## GaSn$_{2}$ (Fm-3m)
GGA-PBEsol results
calculated band gap: 0.00 eV